Calculated properties

InGaZnO4 (amorphous), In atom (bonded to 5 O; 2.93 Å from the defect) at interstitial H (charge -1; as a hydroxyl; nearest metals Ga at 2.4 Å, In at 2.5 Å, In at 2.7 Å, In at 2.9 Å and In at 3.1 Å) / DFT (r2SCAN) (remark: not checked against measurements; a learned potential made the glass; metals trap two of the electrons, and in HSE06 such forms are almost never as stable as charge +1; includes a lasting rearrangement of the glass; without the cell's charged background, about 0.2 eV higher per unit of positive charge; with the core hole its sign may differ) / initial-state indium 1s core-electron binding energy minus its mean value in the film without defects -0.20 eV / initial-state indium 1s core-electron binding energy minus that of the same atom without the defect -0.05 eV